wz-AlN with a cation-site Sc concentration of 33.3%, (0001)-oriented film at 0% biaxial strain, single Al32Sc16N48 special quasirandom structure, monodomain by DFT (LDA) (remark: not checked against measurements) → C11 311 GPa, C12 160 GPa, C13 142 GPa, C33 187 GPa, C44 103 GPa
wurtzite ZnO with Mg on 50% of the cation sites, (0001) film at -1% biaxial strain, one quasi-random Zn24Mg24O48 cell, single domain by DFT (r2SCAN) (remark: not checked against measurements) → C11 210 GPa, C12 120 GPa, C13 104 GPa, C33 207 GPa, C44 44 GPa